PBEsol on HSE06 geometries run on baddeleyite (ZrO₂), Au incorporated on the Zr sublattice (Au_Zr), charge 0, spin 1/2, about C1 symmetry, nucleus: Zr with 7 O at 2.06 to 2.25 Å, 4.77 Å from the atom with the most spin (remark: this charge is never the stable one; the isotropic part is numerically unsure by about 3 MHz; the isotropic part lacks core polarization) finished: isotropic ⁹¹Zr hyperfine coupling a = -3.86 MHz
DD-PBE0 on HSE06 geometries run on ordered Hf₀.₅Zr₀.₅O₂ in #7, La–H defect pair (La_Zr–Hᵢ), polar orthorhombic phase, Hf and Zr in alternate (001) planes, charge -1, spin 1/2, about C1 symmetry, nucleus: Zr with 7 O at 2.08 to 2.21 Å, 3.29 Å from the atom with the most spin (remark: hardly checked against measurements for such a metal; this charge is never the stable one; much of the isotropic part may be the PAW potential's error; the isotropic part is numerically unsure by about 3 MHz; the orbital term is left out, and may be large; the isotropic part lacks core polarization) finished: isotropic ⁹¹Zr hyperfine coupling a = 25.9 MHz